Relaxed structures from a DFT study of Ti on Mg's site next to interstitial H in MgO (Fm-3m)

They can include metastable forms, forms that only their symmetry keeps from distorting, and reference structures, such as a clean host or a free molecule. Many lattices were held, and may come from another functional. Learned potentials proposed many of the starting structures, and made any amorphous part.

A supercell with the defect (1 H, 38 Mg, 39 O and 1 Ti atoms, charge -1, net moment 2 μB), relaxed in r2SCAN:
79
Lattice="-6.3057 4.2038 -6.3057 4.2038 6.3057 -6.3057 6.3057 -4.2038 -6.3057" pbc="T T T"
O 4.242 6.268 -16.817
Mg 2.104 4.204 -14.708
O 4.207 4.208 -14.706
Mg 6.312 4.209 -14.711
O 2.093 6.302 -14.719
Mg 4.19 6.31 -14.723
O 0.036 2.099 -12.645
Mg 2.116 2.099 -12.621
O 4.209 2.144 -12.572
Mg 6.314 2.11 -12.606
O 8.416 2.069 -12.648
Mg -0.006 4.189 -12.6
O 2.105 4.205 -12.614
Mg 4.208 4.219 -12.602
O 6.309 4.21 -12.613
O -0.007 6.273 -12.582
Mg 2.088 6.309 -12.624
O 4.163 6.312 -12.649
Mg -0.014 8.392 -12.597
O -1.957 1.91 -10.655
Mg 2.104 -0.005 -10.513
O 4.198 0.009 -10.504
Mg 6.306 0.009 -10.503
O 8.407 0.001 -10.499
Mg 0.019 2.085 -10.527
O 2.107 2.095 -10.513
Mg 4.209 2.119 -10.5
O 6.305 2.105 -10.505
Mg 8.423 2.066 -10.528
O 0.055 4.194 -10.502
Mg 2.11 4.202 -10.514
O 4.2 4.213 -10.503
Mg 6.33 4.229 -10.498
Mg -0.006 6.29 -10.499
O 2.102 6.31 -10.514
Mg 4.168 6.326 -10.527
O -2.103 6.354 -10.503
Mg -2.095 8.406 -10.505
O 0.012 8.404 -10.508
Ti -2.172 4.132 -10.438
H -3.139 3.166 -9.471
O 4.21 -2.1 -8.416
Mg 6.318 -2.103 -8.418
O 2.093 -0.004 -8.415
Mg 4.2 -0.002 -8.412
O 6.308 0.001 -8.408
Mg -2.115 2.125 -8.431
O 0 2.103 -8.411
Mg 2.096 2.101 -8.414
O 4.177 2.078 -8.411
Mg 6.29 2.088 -8.394
Mg -4.178 4.194 -8.431
Mg 0.018 4.219 -8.391
O 2.108 4.203 -8.416
Mg 4.193 4.193 -8.393
O -4.196 6.312 -8.413
Mg -2.083 6.326 -8.39
O 0.032 6.339 -8.407
Mg 2.11 6.306 -8.413
O 6.188 4.083 -8.287
O -1.958 4.35 -8.215
O 4.2 -0.008 -6.357
Mg 4.223 -2.118 -6.325
Mg 2.084 0.017 -6.324
O -2.11 2.103 -6.305
Mg -0.009 2.11 -6.31
O 2.096 2.128 -6.337
Mg 4.194 2.09 -6.298
Mg -6.296 4.198 -6.313
O -4.199 4.202 -6.305
Mg -2.085 4.224 -6.269
O 0.033 4.211 -6.269
Mg 2.106 4.202 -6.309
O 4.184 4.199 -6.283
O 1.91 0.145 -4.348
Mg -2.107 2.106 -4.208
O -0.039 2.141 -4.205
Mg 2.088 2.12 -4.22
O 0.003 0.001 -2.106

A supercell with the defect (1 H, 38 Mg, 39 O and 1 Ti atoms, charge -1, net moment 2 μB), relaxed in HSE06:
79
Lattice="-6.3057 4.2038 -6.3057 4.2038 6.3057 -6.3057 6.3057 -4.2038 -6.3057" pbc="T T T"
O 4.242 6.268 -16.817
Mg 2.104 4.204 -14.708
O 4.207 4.208 -14.706
Mg 6.312 4.209 -14.71
O 2.093 6.302 -14.719
Mg 4.19 6.31 -14.723
O 4.162 6.312 -12.65
O 0.038 2.099 -12.646
Mg 2.117 2.099 -12.622
O 4.209 2.145 -12.572
Mg 6.314 2.11 -12.605
O 8.416 2.07 -12.649
Mg -0.005 4.189 -12.6
O 2.105 4.205 -12.614
Mg 4.208 4.219 -12.601
O 6.308 4.211 -12.612
O -0.006 6.271 -12.58
Mg 2.088 6.309 -12.624
Mg -0.015 8.391 -12.596
O -1.955 1.914 -10.657
Mg 2.105 -0.005 -10.514
O 4.198 0.009 -10.505
Mg 6.306 0.01 -10.503
O 8.407 0.002 -10.498
Mg 0.019 2.085 -10.528
O 2.106 2.095 -10.514
Mg 4.208 2.119 -10.5
O 6.305 2.105 -10.504
Mg 8.423 2.069 -10.528
O 0.051 4.196 -10.503
Mg 2.109 4.202 -10.514
O 4.201 4.213 -10.503
Mg 6.327 4.227 -10.497
Mg -0.004 6.291 -10.498
O 2.103 6.31 -10.514
Mg 4.17 6.327 -10.528
O -2.102 6.351 -10.504
Mg -2.096 8.405 -10.505
O 0.011 8.404 -10.507
Ti -2.171 4.133 -10.44
H -3.147 3.159 -9.464
O 4.212 -2.099 -8.415
Mg 6.319 -2.103 -8.418
O 2.093 -0.005 -8.415
Mg 4.2 -0.002 -8.411
O 6.309 0.001 -8.408
Mg -2.116 2.123 -8.429
O -0.001 2.104 -8.413
Mg 2.095 2.101 -8.415
O 4.175 2.075 -8.411
Mg 6.289 2.087 -8.392
Mg -4.18 4.192 -8.429
Mg 0.019 4.22 -8.391
O 2.108 4.204 -8.417
Mg 4.192 4.192 -8.392
O -4.195 6.31 -8.413
Mg -2.082 6.326 -8.389
O 0.034 6.34 -8.407
Mg 2.111 6.307 -8.413
O 6.181 4.076 -8.28
O -1.955 4.351 -8.22
O 4.201 -0.007 -6.353
Mg 4.223 -2.118 -6.326
Mg 2.083 0.018 -6.325
O -2.108 2.103 -6.306
Mg -0.009 2.11 -6.311
O 2.096 2.13 -6.339
Mg 4.194 2.091 -6.299
Mg -6.296 4.198 -6.313
O -4.198 4.202 -6.306
Mg -2.084 4.224 -6.272
O 0.033 4.212 -6.268
Mg 2.106 4.203 -6.309
O 4.182 4.199 -6.281
O 1.915 0.147 -4.35
Mg -2.106 2.107 -4.208
O -0.038 2.142 -4.205
Mg 2.087 2.121 -4.221
O 0.004 0.001 -2.106

A supercell with the defect (1 H, 38 Mg, 39 O and 1 Ti atoms, charge -1, net moment 2 μB), relaxed in PBEsol:
79
Lattice="-6.3057 4.2038 -6.3057 4.2038 6.3057 -6.3057 6.3057 -4.2038 -6.3057" pbc="T T T"
O 4.24 6.269 -16.817
Mg 2.103 4.204 -14.707
O 4.206 4.207 -14.708
Mg 6.311 4.208 -14.711
O 2.093 6.302 -14.719
Mg 4.192 6.31 -14.722
O 0.034 2.099 -12.643
Mg 2.115 2.1 -12.62
O 4.208 2.142 -12.573
Mg 6.313 2.108 -12.607
O 8.415 2.07 -12.647
Mg -0.008 4.189 -12.598
O 2.103 4.205 -12.613
Mg 4.208 4.219 -12.602
O 6.307 4.208 -12.616
O -0.007 6.276 -12.584
Mg 2.088 6.309 -12.624
O 4.165 6.311 -12.647
Mg -0.012 8.394 -12.599
O -1.963 1.915 -10.65
Mg 2.104 -0.004 -10.513
O 4.198 0.009 -10.503
Mg 6.306 0.008 -10.503
O 8.408 0 -10.499
Mg 0.015 2.089 -10.525
O 2.106 2.097 -10.512
Mg 4.209 2.119 -10.5
O 6.305 2.104 -10.505
Mg 8.422 2.067 -10.527
O 0.045 4.195 -10.504
Mg 2.108 4.202 -10.514
O 4.201 4.213 -10.503
Mg 6.33 4.229 -10.504
O -2.102 6.345 -10.505
Mg -0.008 6.289 -10.498
O 2.1 6.309 -10.514
Mg 4.168 6.325 -10.526
Mg -2.096 8.405 -10.505
O 0.01 8.403 -10.508
Ti -2.17 4.134 -10.44
H -3.13 3.174 -9.48
O 4.21 -2.099 -8.414
Mg 6.317 -2.103 -8.417
O 2.095 -0.005 -8.414
Mg 4.201 -0.002 -8.411
O 6.307 0.002 -8.407
Mg -2.109 2.125 -8.431
O 0.002 2.101 -8.41
Mg 2.097 2.101 -8.414
O 4.18 2.079 -8.41
Mg 6.292 2.09 -8.395
Mg -4.178 4.2 -8.431
Mg 0.015 4.217 -8.395
O 2.107 4.203 -8.417
Mg 4.194 4.195 -8.395
O -4.198 6.314 -8.411
Mg -2.085 6.322 -8.394
O 0.031 6.337 -8.408
Mg 2.109 6.306 -8.412
O 6.197 4.093 -8.296
O -1.964 4.345 -8.221
Mg 4.22 -2.115 -6.322
Mg 2.089 0.015 -6.321
O 4.202 -0.006 -6.347
O -2.109 2.103 -6.305
Mg -0.007 2.109 -6.309
O 2.098 2.127 -6.336
Mg 4.195 2.09 -6.297
Mg -6.298 4.2 -6.312
O -4.199 4.203 -6.305
Mg -2.086 4.222 -6.27
O 0.031 4.21 -6.27
Mg 2.105 4.202 -6.309
O 4.186 4.199 -6.284
O 1.916 0.139 -4.342
Mg -2.107 2.106 -4.207
O -0.037 2.139 -4.204
Mg 2.092 2.117 -4.218
O 0.002 0.001 -2.105

A supercell with the defect (1 H, 38 Mg, 39 O and 1 Ti atoms, charge -1, net moment 2 μB), relaxed in RPBE:
79
Lattice="-6.3057 4.2038 -6.3057 4.2038 6.3057 -6.3057 6.3057 -4.2038 -6.3057" pbc="T T T"
O 4.239 6.27 -16.817
Mg 2.104 4.204 -14.706
O 4.207 4.208 -14.707
Mg 6.311 4.208 -14.711
O 2.092 6.303 -14.719
Mg 4.19 6.311 -14.723
O 0.034 2.099 -12.643
Mg 2.116 2.099 -12.621
O 4.209 2.143 -12.573
Mg 6.312 2.108 -12.606
O 8.415 2.07 -12.647
Mg -0.007 4.189 -12.599
O 2.104 4.205 -12.614
Mg 4.209 4.22 -12.601
O 6.308 4.209 -12.614
O -0.007 6.275 -12.584
Mg 2.087 6.31 -12.625
O 4.164 6.312 -12.648
Mg -0.012 8.395 -12.598
O -1.964 1.91 -10.649
Mg 2.104 -0.004 -10.513
O 4.198 0.009 -10.502
Mg 6.306 0.008 -10.502
O 8.408 -0.001 -10.499
Mg 0.016 2.088 -10.525
O 2.107 2.096 -10.513
Mg 4.21 2.12 -10.5
O 6.305 2.105 -10.504
Mg 8.42 2.063 -10.526
O 0.052 4.195 -10.504
Mg 2.11 4.201 -10.514
O 4.202 4.214 -10.502
Mg 6.333 4.232 -10.5
Mg -0.007 6.29 -10.498
O 2.099 6.309 -10.514
Mg 4.164 6.325 -10.525
O -2.102 6.352 -10.505
Mg -2.095 8.406 -10.505
O 0.011 8.404 -10.507
Ti -2.17 4.134 -10.441
H -3.131 3.173 -9.479
O 4.21 -2.1 -8.415
Mg 6.318 -2.104 -8.418
O 2.094 -0.004 -8.415
Mg 4.201 -0.002 -8.413
O 6.308 0.001 -8.407
Mg -2.113 2.128 -8.434
O 0.001 2.103 -8.411
Mg 2.096 2.101 -8.414
O 4.18 2.08 -8.41
Mg 6.293 2.089 -8.395
Mg -4.176 4.196 -8.433
Mg 0.016 4.217 -8.394
O 2.107 4.202 -8.417
Mg 4.194 4.196 -8.395
O -4.197 6.312 -8.412
Mg -2.086 6.324 -8.392
O 0.03 6.336 -8.407
Mg 2.109 6.306 -8.412
O 6.198 4.093 -8.296
O -1.965 4.343 -8.216
O 4.202 -0.006 -6.355
Mg 4.22 -2.116 -6.324
Mg 2.087 0.015 -6.323
O -2.11 2.103 -6.306
Mg -0.008 2.109 -6.309
O 2.097 2.126 -6.336
Mg 4.195 2.091 -6.298
Mg -6.297 4.2 -6.312
O -4.199 4.202 -6.305
Mg -2.086 4.222 -6.265
O 0.032 4.21 -6.269
Mg 2.106 4.201 -6.309
O 4.186 4.2 -6.285
O 1.911 0.138 -4.341
Mg -2.108 2.105 -4.207
O -0.038 2.139 -4.204
Mg 2.091 2.117 -4.218
O 0.003 0.001 -2.105
